DFT results

compound  space group  method  result
C10H8N8Pt  C2/c, monoclinic  r²SCAN+rVV10  ΔH_f 0.15 eV/atom
NaMgBr2Cl  Cmcm, orthorhombic  DFT-r2SCAN  principal EFG component V_zz at the Cl site 6.34 ×10²¹ V/m²; chlorine electric field gradient (EFG) asymmetry parameter 0.81; Cl NQCC (absolute value) 12.5 MHz; highest Cl NQR frequency 6.92 MHz
Rb2Ca2UO6  C2/m  DFT-r2SCAN  Rb 4p orbital occupancy per atom 6.0; occupied Rb 4p band center relative to the valence band maximum -9.80 eV; U 6d orbital occupancy per atom 1.8; occupied U 6d band center relative to the valence band maximum -2.62 eV; U 5f orbital occupancy per atom 2.5; occupied U 5f band center relative to the valence band maximum -1.39 eV
MgRhTeO6  P-31c, trigonal  DFT-r2SCAN  C11 295 GPa; C12 141 GPa; C13 74.2 GPa; C33 154 GPa; C44 61.9 GPa; C15 -7.5 GPa